Simulation summary

[r2SCAN] Rh₃Ga₅ (No. 2), r2SCAN-relaxed structure, a < b < c: product of bulk resistivity and electron mean free path ρ0λ (constant λ, conductivity averaged over directions) = 46.4 ×10⁻¹⁶ Ω m²
[B2GP-PLYP-D3(BJ)//ωB97X-D3(BJ)] gas-phase dissociative electron attachment e⁻ + GaMeCl → GaMe + Cl⁻ (remark: not checked against measurements): reaction threshold energy from thermochemistry at 0 K = -0.58 eV
[r2SCAN] a-InGaO (In:Ga = 1:5), O atom (bonded to 1 In and 2 Ga; 2.96 Å from the defect) at interstitial H (charge -1; as H on metal; nearest metals Ga at 1.6 Å, In at 2.5 Å, Ga at 3.0 Å, Ga at 3.2 Å and Ga at 3.5 Å) (remark: such values missed their lab check; a learned potential made the glass; usually not the lowest form at this charge): ¹⁷O quadrupolar coupling constant C_Q = 4.71 MHz, EFG asymmetry parameter η = 0.64
[r2SCAN] peroxide-type STH defect (q = +2) in a-Ga₂O₃, on atoms within a few Å of an O site at the top of the valence band, originally bonded to Ga at 1.78 Å, Ga at 1.78 Å (remark: a learned potential made the glass; not checked against measurements, and a related check on crystals missed; a single hole may be bound too weakly; one site in one model): effective correlation energy U = -0.08 eV
[r2SCAN] Cl on O's site in amorphous InGaZnO4 of low density (4.75 g/cm³), mean over sites (remark: a learned potential made the glass; not checked against measurements; some of its traps are shallow in r2SCAN, and may ionise in a larger cell): (−/+) CTL below the CBM = -0.25 eV
[r2SCAN] single H atom inserted into amorphous W₂N, single cell, highest saddle point on the lowest-barrier percolation path, W neighbors at 1.77, 1.83 and 1.86 Å (remark: a learned potential made the glass): imaginary vibrational frequency of H in the fixed host (lowest of three modes) = 636 cm⁻¹, H vibrational frequency (host atoms fixed, middle of three modes) = 1365 cm^-1, H vibrational frequency (frozen host, highest of three modes) = 1804 cm^-1
[r2SCAN] aluminium (Al) (No. 225), brittle cleavage on a (111) plane containing an interstitial hydrogen layer, H coverage 4.84 atoms nm⁻² or 1 per 3 primitive 1×1 cells, no net cell charge, cleavage through a 2.30 Å interlayer gap: rigid decohesion energy at an opening of 0.25 Å = 0.128 J/m^2, rigid decohesion energy at an opening of 0.45 Å = 0.329 J/m^2, rigid decohesion energy at an opening of 0.65 Å = 0.532 J/m^2, rigid decohesion energy at an opening of 0.9 Å = 0.746 J/m^2, rigid decohesion energy at an opening of 1.4 Å = 1.054 J/m^2, rigid decohesion energy at an opening of 2.2 Å = 1.314 J/m^2
[ωB97M-V/SMD//B3LYP-D4] In-As bond breaking by H2O in the water-solvated In(OH)₂(H₂O)-AsH₂ cluster model of InAs, extra explicit H2O: 3, medium: pure water, reaction: hydrolysis (remark: this method missed its lab check; the metal has fewer neighbors than in many solids, so may react far more easily than its film; the metal may hold too few waters; ωB97M-V's barriers on metals are below measured ones): free energy of activation ΔG_act (25 °C, max. rise from reactants or any prior minimum) = 98.9 kJ/mol, log10 of the Eyring rate constant per bond (s⁻¹) in pure water at 25 °C = -4.5
[optB88-vdW//rev-vdW-DF2] decomposition of surface-bound CO₂ to surface-bound CO and oxygen adatom on Rh(211) (remark: not checked against measurements): reaction energy relative to isolated adsorbed species, without coadsorbate interactions = -0.70 eV
[r2SCAN] hafnium zirconate (HfZrO₄) (No. 2), Si_Zr defect, chemically ordered alloy: dNN(Si–O) at q = -1 = 1.68 Å, silicon displacement from the lattice site in the -1 charge state = 0.58 Å, dNN(Si–O) at q = -2 = 1.77 Å, silicon displacement from the lattice site in the -2 charge state = 0.48 Å
[PBE0-D3(BJ)//ωB97X-D3(BJ)] gaseous Ga(NEt2)2, name: bis(diethylamido)gallium (remark: not checked against measurements): vertical ionization potential = 6.61 eV, adiabatic ionisation energy = 5.59 eV, EA (vertical) = 0.84 eV, adiabatic electron affinity EA_ad = 1.50 eV, vertical photodetachment energy of the anion = 1.79 eV
[detailed balance with unit sticking on optB88-vdW//rev-vdW-DF2] adsorbed cyclo[C(CH₂)CHCHCHCH] on the Si-terminated PtSi(011) surface (axes b < a < c) (remark: the same calculation in rev-vdW-DF2 missed its lab check on binding energies): base-10 logarithm of the desorption rate constant in s⁻¹ at 200 °C = -10.3, base-10 logarithm of the desorption rate constant in s⁻¹ at 300 °C = -5.3, base-10 logarithm of the desorption rate constant in s⁻¹ at 400 °C = -1.8
[r2SCAN+rVV10] α-cristobalite SiO2(101) with 4.9 single silanols per nm², surface O atom (bonded to Si, and to Si of the adsorbate; 0.3 Å below the adsorbate-free surface's top heavy atom) beside the adsorbed product of the step O-Si(nPr)Cl2* + H → O-SiCl2* + C3H8 (earlier: Si(nPr)Cl3 binds at O-H and loses Cl as HCl), coverage 0.61 per nm² (remark: the product may have lower forms): interatomic distance between bonded O and Si atoms = 1.63 Å, O–Si bond length to the adsorbate = 1.62 Å
[rev-vdW-DF2] Si(110) covered with hydrogen except at the reacting site, band of the bend of SiH bonded to three Si (2 modes per cell) at the reacting site after the step SiH3* → SiH* + H2(g) (at two bonded surface atoms (Si-SiH3 and Si-H)), 1.3 nm² surface cell (remark: not checked against measurements; the product may have lower forms): integrated IR absorption intensity per cell, polarised along the surface normal = 3.2 km/mol
[transition-state theory on r2SCAN+rVV10] a-HfSiO₄, one H2O molecule, single-cell bottleneck, center-to-nearest-atom distance 1.37 Å in the pristine glass, closest approach 1.70 Å between H and O (remark: not checked against measurements; a learned potential made the glass; bonds of the glass change; may hold only below about 10^-9 Pa; for the intact gas, which may also react with the glass; the barrier is only a lower bound for its path; uncertain by an order of magnitude or more; a real film may be far more permeable): common logarithm of that cell's permeation coefficient in mol/(m s Pa) for a dilute gas at 25 °C = -22.5
[DD-PBE0 on HSE06 geometries] β-trisilicon tetranitride, V_Si–V_N center, charge 0, spin 1/2, on the N site with 3 Si at a mean 1.73 Å, about Cs symmetry, nucleus: Si with 4 N at 1.63 to 1.77 Å, 4.28 Å from the atom with the most spin, mean of 2 alike: Voronoi spin population of the atom = 0.002 electrons
[r2SCAN] amorphous In-Ga-Zn-O (In:Ga:Zn = 10:1:1), O atom (bonded to 4 In; 2.98 Å from the defect) at an O vacancy (charge 0; the missing O was bonded to 3 In; nearest metals In at 1.7 Å, In at 2.1 Å, In at 2.1 Å, In at 3.1 Å and In at 3.6 Å) (remark: such values missed their lab check; a learned potential made the glass): ¹⁷O quadrupolar coupling constant C_Q = -1.46 MHz, EFG asymmetry parameter η = 0.82
[r2SCAN+rVV10] 4-formula-unit SrTiO₃ perovskite supercell with 1 Zr substituted for Ti, (001)-oriented film under -3% biaxial strain, space group P4 (remark: not checked against measurements; for one orientation of the dopants): mean Sr–X distance (X = bonded atom) = 2.690 Å, length of the shortest bond to any strontium atom = 2.527 Å, effective coordination number of Sr = 10.2, largest deviation of Sr from its ideal lattice site = 0.13 Å, mean Zr–X distance (X = bonded atom) = 2.058 Å, length of the shortest bond to any zirconium atom = 2.039 Å
[DLPNO-CCSD(T)/CBS//B3LYP-D4 plus ωB97M-V/SMD solvation] aqueous-phase Si–N bond cleavage by H2O, aided by F⁻, in the SiN_x model cluster SiF₃-NHSiH₃, microsolvated by 3 extra waters, 1 mol/L etchant, associative route (remark: this method missed its lab check; another path, with a much lower barrier, may be taken instead; ωB97M-V's Si-N barriers are far below those from measured etch rates): free energy of activation ΔG_act (25 °C, max. rise from reactants or any prior minimum) = 75.1 kJ/mol, log10 of the reaction rate per bond in 1/s from the Eyring equation at 25 °C with 1 M etchant = -0.4
[r2SCAN+rVV10] one Nb atom on freestanding single-layer h-BN with an isolated B monovacancy (remark: this method missed its lab check): adsorption energy at the most stable site, relative to the isolated atom (positive = bound) = 10.73 eV, saddle-point energy for permeation relative to the free atom = -9.19 eV, lowest-energy-site energy with respect to bulk niobium = -3.97 eV, ΔETS for passing through the sheet (ref. bulk Nb) = -2.43 eV, energy of the most strongly bound site measured from the adatom state on the pristine sheet = -9.80 eV, transition-state energy for passing through the sheet, relative to an adatom on the pristine sheet = -8.26 eV
[B2GP-PLYP-D3(BJ)//ωB97X-D3(BJ)] reaction CuHCl(g) → CuCl(g) + H(g) (remark: not checked against measurements; the double hybrid and the other functionals disagree): bond cleavage energy at 0 K = 0.83 eV
[LAK on r2SCAN geometries] a-GaZnO (Ga:Zn = 1:1), Ga atom (neighbours O at 1.83, 1.91, 1.92 and 1.95 Å; nearest metal Zn at 2.78 Å; 1.81 Å from the defect) at an O vacancy (charge +1; the missing O was bonded to 2 Ga and 2 Zn; nearest metals Ga at 1.8 Å, Ga at 1.8 Å, Zn at 2.3 Å, Zn at 2.4 Å and Zn at 3.5 Å) (remark: not checked against measurements; a learned potential made the glass; the isotropic part lacks core polarization; this form is never the stable one in HSE06): ⁶⁹Ga Fermi-contact hyperfine constant = 157 MHz, ⁶⁹Ga principal hyperfine coupling (smallest in magnitude) = 144 MHz, ⁶⁹Ga hyperfine tensor eigenvalue of second-largest magnitude = 147 MHz, principal value of A(⁶⁹Ga) with the largest magnitude = 180 MHz
[binary-encounter-Bethe (BEB) theory on Hartree-Fock orbitals with an ωB97M-V threshold] gaseous ReO2Cl, name: chlorodioxorhenium (remark: not checked against measurements; Hartree-Fock's electronic state may differ from DFT's): Maxwellian-averaged ionization rate coefficient at an electron temperature of 2 eV = 1.2e-16 m³/s, Maxwellian-averaged ionization rate coefficient at an electron temperature of 3 eV = 1.2e-15 m³/s, Maxwellian-averaged ionization rate coefficient at an electron temperature of 5 eV = 8.8e-15 m³/s, Maxwellian-averaged ionization rate coefficient at an electron temperature of 10 eV = 5.3e-14 m³/s
[transition-state theory on ωB97M-V//r2SCAN+rVV10] a-Ta₂O₅ (4.7 OH/nm²), reaction [C5H13O2Si]* + Ru(tmm)(CO)3 → [C5H13O2Si]Ru(tmm)(CO)2* + CO (Ru(tmm)(CO)3 = tricarbonyl(trimethylenemethane)ruthenium) at a full inhibitor layer of trimethoxy(propyl)silane (bound by Si(nPr)(OMe)3 + H* → SiC5H13O2* + CH4O; 1.6 per nm²), at a gas pressure of 10 Pa, in a 1.27 nm² simulation cell (remark: not checked against measurements; an unconfirmed saddle; one patch of a glass that a learned potential made; the slab has a lower form; with estimated vibrations): log10 of the site-normalized net reaction rate in s⁻¹ at 150 °C, with competing channels neglected = -13.1, log10 of the site-normalized net reaction rate in s⁻¹ at 250 °C, with competing channels neglected = -10.7, log10 of the site-normalized net reaction rate in s⁻¹ at 350 °C, with competing channels neglected = -9.0